Calculated properties

Compound & Case & Functional & Remark & Activation barrier from the separately adsorbed reactants [eV] \\
\hline
reaction Ru(C6H6)(tmm)* + O* → Ru(tmm)* + cyclo[CH(O)CHCHCHCHCH]* on Ru(0001) & tmm: trimethylenemethane & RPBE//rev-vdW-DF2 & only an estimate, as no saddle converged & 1.28 \\
reaction MoO2(acac)2* + O* → MoO2(acac)* + CH3C(O)2CHC(CH3)O* on Mo(111) & acac: acetylacetonate & optB88-vdW//rev-vdW-DF2 & the same calculation in rev-vdW-DF2 missed its lab check; the saddle is only one stage's, and another may be higher; the barrier may be too low, as DFT didn't follow the whole path; DFT didn't follow the whole path & 1.17 \\